TASK run on LaK2O6At (space group No. 225), Te at the At position (Te_At), substitution level 1/4 finished: total magnetic moment per cell = 0.988 Bohr magnetons, maximum local spin moment = 0.138 Bohr magnetons
LDA run on BC8 silicon, substitutional Cr impurity (Cr_Si), substitution level 1/64 (remark: doubtful: the moment doesn't fit the electron count, so bands are partly filled on this k-mesh) finished: total magnetic moment per cell = 2.27 Bohr magnetons, maximum local spin moment = 2.294 Bohr magnetons
r2SCAN+rVV10 run on SrTiF5 (space group C2/c), neutral Ti-on-Sr antisite, 28-atom cell finished: total magnetic moment per cell = 6 Bohr magnetons, maximum local spin moment = 1.396 Bohr magnetons
r2SCAN+SOC run on zinc-blende aluminum antimonide, Nb at the Al position (Nb_Al), substitution level 1/16 finished: total magnetic moment per cell = 2.002 Bohr magnetons, maximum local spin moment = 1.416 Bohr magnetons, maximum absolute site-resolved orbital moment m_orb = 0.034 Bohr magnetons
r²SCAN run on Zn5CdS5Se (space group No. 8), As at the S position (As_S) (site 1 of 5), substitution level 1/15 (remark: doubtful: the moment doesn't fit the electron count, so bands are partly filled on this k-mesh) finished: total magnetic moment per cell = 0.750 Bohr magnetons, maximum local spin moment = 0.231 Bohr magnetons
HSE run on In8P6AsSb (space group No. 38), neutral In vacancy defect (Vac_In) (next to 1 As, 2 P and 1 Sb), 32-atom supercell (remark: doubtful) finished: total magnetic moment per cell = 0.000 Bohr magnetons, maximum local spin moment = 0.000 Bohr magnetons
r2SCAN+rVV10 run on GaIn3Sc2N6 (space group No. 12), neutral In vacancy defect (Vac_In) (site 2 of 2), 36-atom supercell finished: total magnetic moment per cell = 2.988 Bohr magnetons, maximum local spin moment = 0.305 Bohr magnetons
r2SCAN+rVV10 run on alpha-bismuth ferrite, Ta at the Bi position (Ta_Bi), substitution level 1/8 finished: total magnetic moment per cell = 2 Bohr magnetons, maximum local spin moment = 3.863 Bohr magnetons
HISS run on 2H-niobium disulfide (space group No. 194), vanadium at the Nb position, substitution level 1/8 (remark: doubtful) finished: total magnetic moment per cell = 0.043 Bohr magnetons
HSE run on HgCd6S4Se3 (space group No. 160), neutral Hg-on-S antisite (Hg_S) (site 1 of 4), 42-atom supercell (remark: doubtful) finished: total magnetic moment per cell = 0.000 Bohr magnetons
r2SCAN+D4 run on CuNa2CsO2 (space group No. 139), neutral Cu vacancy defect (Vac_Cu), 30-atom supercell finished: total magnetic moment per cell = 1 Bohr magnetons, maximum local spin moment = 0.143 Bohr magnetons
r²SCAN run on NbAlCa2O6 (space group No. 14), neutral Nb vacancy defect (Vac_Nb), 40-atom supercell finished: total magnetic moment per cell = 5 Bohr magnetons, maximum local spin moment = 0.663 Bohr magnetons
LDA run on matlockite-type BaFI (space group No. 129), S at the F position (S_F), substitution level 1/8 finished: total magnetic moment per cell = 0.942 Bohr magnetons, maximum local spin moment = 0.262 Bohr magnetons
GAM run on cadmium tin phosphide chalcopyrite, Mo at the Sn position (Mo_Sn), substitution level 1/8 finished: total magnetic moment per cell = 1.997 Bohr magnetons, maximum local spin moment = 1.451 Bohr magnetons
LDA run on VMo3S6Se2 (space group No. 187), neutral H at an interstitial site (H_i), 36-atom supercell (remark: doubtful: the moment doesn't fit the electron count, so bands are partly filled on this k-mesh) finished: total magnetic moment per cell = 0.933 Bohr magnetons, maximum local spin moment = 0.313 Bohr magnetons
r²SCAN run on SrBiAsO5 (space group P-1), neutral Sr vacancy, 32-atom cell finished: total magnetic moment per cell = 0.000 Bohr magnetons, maximum local spin moment = 0.259 Bohr magnetons
r²SCAN run on Sn2Zn2Rb3Cs (space group No. 6), Al at the Zn position (Al_Zn), substitution level 1/8 finished: total magnetic moment per cell = 1 Bohr magnetons, maximum local spin moment = 0.119 Bohr magnetons
r²SCAN run on CuNiCo2 (space group No. 156), neutral Cu vacancy defect (Vac_Cu), 36-atom supercell (remark: doubtful) finished: total magnetic moment per cell = 38.28 Bohr magnetons
r²SCAN run on Hg2NaRbBr6 (space group No. 148), Ag at the Hg position (Ag_Hg), substitution level 1/8 finished: total magnetic moment per cell = 0.999 Bohr magnetons, maximum local spin moment = 0.293 Bohr magnetons
r2SCAN+rVV10 run on ZnNiLa2O6 (space group No. 12), neutral La vacancy defect (Vac_La), 40-atom supercell (remark: doubtful) finished: total magnetic moment per cell = 3 Bohr magnetons
LDA run on tsumoite (bismuth monotelluride), Pt at the Bi position (Pt_Bi) (site 2 of 3), substitution level 1/18 finished: total magnetic moment per cell = 1.017 Bohr magnetons, maximum local spin moment = 0.203 Bohr magnetons
SCAN+rVV10 run on CrNaSe2 (space group No. 164), Ni at the Cr position (Ni_Cr), substitution level 1/9 finished: total magnetic moment per cell = 25 Bohr magnetons, maximum local spin moment = 3.088 Bohr magnetons
r²SCAN run on In8P3As4Sb (space group R3m), neutral P vacancy (site 1 of 3), 48-atom cell (remark: doubtful) finished: total magnetic moment per cell = 0.000 Bohr magnetons, maximum local spin moment = 0.000 Bohr magnetons
LDA run on Rb2SeCl6 (space group Fm-3m), neutral Rb interstitial, 36-atom cell (remark: doubtful: a missing or small moment may come from starting with too little spin, or none) finished: total magnetic moment per cell = 0.001 Bohr magnetons, maximum local spin moment = 0.000 Bohr magnetons